Calculated properties

We ran r2SCAN ΔSCF on r2SCAN+rVV10 geometries on a surface Al atom (bonded to 3 O, and to F of the adsorbate; 0.4 Å above the adsorbate-free surface's top heavy atom) beside intact adsorbed SiF4 on clean α-Al2O3(0001) (areal coverage of 0.73 per square nanometer) (remark: its lab check passed, but had no case like this; partly dissociated, with a bond stretched by over 18%; a bond of the surface opens) and found that its core-level Al 2p3/2 binding-energy shift (relative to the substrate's own line) is 0.79 eV, its initial-state part of the Al 2p3/2 shift (relative to the substrate's own line) is 0.21 eV and its final-state (screening) part of the Al 2p3/2 shift (relative to the substrate's own line) is 0.58 eV.